Q: What does HSE12s give for ScAgGe in No. 187?
A: The density of states within about 0.4 eV of the Fermi level is 0.225 states/eV per atom.

Task: estimate the rMS-RPBEl result for a neutral vacant magnesium site (next to 12 Mg) in Mg14YSn in No. 187 (32-atom supercell).
Answer: density of states within about 0.4 eV of the Fermi level 0.529 states/eV per atom

Q: What does WC give for BaAuP in P63/mmc?
A: The density of states within about 0.4 eV of the Fermi level is 0.172 states/eV per atom.

Task: estimate the GGA-PBEsol result for a neutral Ca vacancy in CaMgIn in Pnma (24-atom cell).
Answer: density of states within about 0.4 eV of the Fermi level 0.629 states/eV per atom

Q: What does HISS give for C substituting for N (site 3 of 8) in HfZr2Ti5N8 in R3m (4.17% C) (remark: doubtful: the cells may differ in a second way, such as a distortion that only some of them made, so their differences needn't come from the stated change)?
A: The density of states within about 0.4 eV of the Fermi level is 0.224 states/eV per atom.

Task: estimate the HSE result for substitutional gallium on the silicon site in Ti2CSi MAX phase (1 of 8 replaced).
Answer: density of states within about 0.4 eV of the Fermi level 0.295 states/eV per atom

Q: What does r2SCAN+SOC give for a neutral carbon antisite on the nitrogen site (site 1 of 2) in Hf5ZrC4N2 in No. 156 (48-atom supercell)?
A: The density of states within about 0.4 eV of the Fermi level is 0.165 states/eV per atom.

Q: What does DFT-LDA give for substitutional indium on the magnesium site (site 2 of 3) in BaMg6Ag2 in No. 123 (doped with 8.33% indium)?
A: The density of states within about 0.4 eV of the Fermi level is 0.492 states/eV per atom.

Task: estimate the HISS result for substitutional platinum on the palladium site (8-fold site) in MgY2Pd3Al4 in No. 115 (1 of 12 replaced).
Answer: density of states within about 0.4 eV of the Fermi level 0.448 states/eV per atom

Task: estimate the r²SCAN result for substitutional boron on the nickel site in Fe2Co3Pt2Ni in No. 5 (1 of 4 replaced).
Answer: density of states within about 0.4 eV of the Fermi level 0.675 states/eV per atom, spin polarisation near the Fermi level -60.87 %, net spin moment of the cell 49.5 μB and largest spin moment on one atom 3.065 μB

Task: estimate the r²SCAN result for substitutional tantalum on the titanium site (site 1 of 3) in Ti5Ge in No. 12 (1 of 30 replaced).
Answer: density of states within about 0.4 eV of the Fermi level 1.122 states/eV per atom

Task: estimate the HSE12s result for substitutional copper on the nickel site (11-fold site) in Ni6HfGe4 in No. 187 (1 of 18 replaced).
Answer: density of states within about 0.4 eV of the Fermi level 0.348 states/eV per atom

Q: What does r²SCAN give for Cu12AlSn3 in No. 187?
A: The density of states within about 0.4 eV of the Fermi level is 0.284 states/eV per atom.

Q: What does r2SCAN+SOC give for Ti4Mo2Ge5 in C2/c?
A: The density of states within about 0.4 eV of the Fermi level is 0.578 states/eV per atom.

Q: What does r²SCAN give for Pb substituting for Al (12-fold site) in Ti2Co3Al3 in P4mm (1 in 12)?
A: The density of states within about 0.4 eV of the Fermi level is 0.593 states/eV per atom.

Task: estimate the r2SCAN+D3(BJ)-ATM+SOC result for Au substituting for Rh in YRhPdIn in F-43m (1 in 8).
Answer: density of states within about 0.4 eV of the Fermi level 0.578 states/eV per atom